First-principles data

Al5GaAg (P4/mmm), neutral missing gallium atom (v_Ga), 28-atom cell | DFT (PBEsol) | D(E) averaged from about 0.4 eV below to about 0.4 eV above E_F: 0.437 states/eV per atom